- Im-3m W(100) on P4/nmm ZrS(001): r2SCAN+rVV10 interfacial work of separation 2.95 J/m², shortest nearest-neighbour distance across the interface 2.33 Å, contact potential difference Φ(film) − Φ(substrate) 0.800 eV